{"formula": "NiSi", "sg": "Pnma", "case": "indium atoms randomly occupying silicon lattice sites, defect-to-lattice-site ratio 12.0:100, corresponding to 24% of the silicon positions", "xc": "r2SCAN on PBEsol geometries", "remark": "a cell changed shape, which a film might not allow", "DOS at E_F [states/(eV atom)]": 0.23}
{"formula": "TaN", "sg": "Fm-3m", "case": "free-standing 0.88 nm thick (100) film, 4 atomic layers", "xc": "DFT (r2SCAN)", "DOS at E_F [states/(eV atom)]": 0.370}
{"formula": "RuAl", "sg": "Pm-3m", "case": "randomly placed Ga atoms on Al sites, 6.1 per 100 lattice sites, or 12% of the Al sites", "xc": "r2SCAN on PBEsol geometries", "DOS at E_F [states/(eV atom)]": 0.74}
{"formula": "Al3Sc", "sg": "Pm-3m", "case": "randomly placed Zr atoms on Sc sites, 2.9 per 100 lattice sites, or 12% of the Sc sites", "xc": "LDA on PBEsol geometries", "DOS at E_F [states/(eV atom)]": 0.33}